Q: What does r2SCAN+rVV10 give for C₄H₆O₂N₂ in Pc, no. 7?
A: The effective mass of electrons along the crystallographic b axis is 2.4 mₑ, the effective mass m_n* for electrons 11° away from [101] is 3.9 mₑ and the effective mass m_n* for electrons 7° away from [101̄] is 5.6 mₑ.